Compound; Symmetry; Theory; Enthalpy of formation [eV atom⁻¹]
orthorhombic Cu2Si; Immm; optB88-vdW; 0.09